DFT results

KHgBO3 [P21/m]; PBEsol; net spin moment 0.00 μB/atom
Cs2Sr(O2)2 [Fddd]; r2SCAN; theoretical density 4.34 g/cm3; atomization energy per atom 3.64 eV/atom
Pd3PbSbS2 [R-3m]; r2SCAN; theoretical density 8.05 g/cm3; electronic density of states at the Fermi level N(EF) 0.36 per eV per atom
NaRhTe2 (sodium rhodium telluride) [R-3m]; r2SCAN; net spin moment 0.00 μB/atom
Ba2EuBiO6 (barium europium bismuth oxide) [Fm-3m], U: 5, valence: 3; r2SCAN+U, with Eu³⁺ and U = 5 eV; energy position of the topmost occupied 4f state from r²SCAN+U -2.9 eV; lowest empty 4f level in r2SCAN+U 2.8 eV
CuSe2Br [P21/c]; r2SCAN+rVV10; calculated electronic band gap 0.82 eV
K4BeP2 [R-3m]; G0W0 with the Bethe-Salpeter equation (from r2SCAN); calculated optical band gap (G0W0-BSE) 2.17 eV; lowest zero-momentum exciton energy EX (G0W0/BSE) 2.19 eV; calculated binding energy of the exciton associated with the optical gap 0.33 eV
Ca5Si2N6 [Cm]; r2SCAN; ΔEf -1.34 eV/atom